First-principles data

crystal & system & method & remark & result \\
\hline
amorphous Si$_3$N$_4$ film surface with NH$_2$ and NH site densities of 4.3 and 4.3 nm⁻², respectively & reaction N-H* + MoCl5 → N-MoCl4* + HCl at a full inhibitor layer of benzenethiol (bound by PhSH + NH2* → C6H5S* + NH3; 3.4 per nm²), less one molecule per cell,, slab cell with a surface area of 1.16 nm² & optB88-vdW//r2SCAN+rVV10 & not checked against measurements; from a constrained structure, not a true saddle; its edge-sharing tetrahedra may be unusually reactive; one patch of a glass that a learned potential made; the slab has a lower form & transition-state energy (relative to the separated reactants) -0.93 eV; activation barrier (from the adsorbed state) 0.47 eV; shift of the transition-state energy by the inhibitor (inhibited less uninhibited surface, each at its best site) 0.09 eV \\
reaction Ru(acac)2(CO)* → Ru(acac)2* + CO* on Ru(10-11) & acac: acetylacetonate & r2SCAN+rVV10//rev-vdW-DF2 & this method puts whole depositions too far uphill & reaction energy (each species adsorbed separately) 0.02 eV \\